First-principles data

DFT-r2SCAN run on cubic La12Co6Al [Im-3, cubic] finished: volume per atom = 28 Å3/atom
r2SCAN+rVV10 run on orthorhombic Ba2RhAs [Amm2, orthorhombic] finished: Ba 5d contribution to N(E_F) in states per eV per Ba atom = 0.15, Rh 4d contribution to N(E_F) in states per eV per Rh atom = 0.18, As 4s contribution to N(E_F) in states per eV per As atom = 0.001, As 4p contribution to N(E_F) in states per eV per As atom = 0.11
r2SCAN+rVV10 run on rhombohedral Na4CeNp3Te8 [R-3m, rhombohedral] finished: magnetic moment per atom = 0.8 μB/atom
DFT-r2SCAN run on monoclinic Sr2Pt2Zn3 [C2/m, monoclinic] finished: imaginary part of the dielectric constant due to interband transitions at 3 eV = 7.4, imaginary part of the dielectric constant due to interband transitions at 5 eV = 4.8